First-principles data

At the GGA-PBEsol level, a neutral Ni-on-Ti antisite in TiRh2Ni [P4/mmm] (32-atom cell, from the pure elements) shows a formation energy of 3.13 eV.
According to r²SCAN, a neutral Al-on-Ga antisite in Co3GaAl3 [R-3m] (28-atom cell, from the pure elements) (remark: doubtful) has a formation energy of -0.41 eV.
At the LDA level, a neutral Al-on-In antisite in In2GaAl4P7 [Imm2] (28-atom cell, from the pure elements) (remark: doubtful: it includes the strain energy of another functional's geometry) shows a formation energy of -0.67 eV.
At the GGA-PBEsol level, a neutral Zn vacancy in AcZn2PN4 [I-42m] (32-atom cell, from the pure elements) shows a formation energy of 2.49 eV.